First-principles data

Mo (Im-3m), randomly placed Cr atoms on Mo sites, 25.0 per 100 lattice sites, begun with parallel moments by DFT (PBEsol) (remark: from only two cells) -> typical Cr–Cr nearest-neighbor distance 2.57 Å, typical separation of Cr from its nearest Mo neighbour 2.58 Å, typical Mo–Mo nearest-neighbor distance 2.62 Å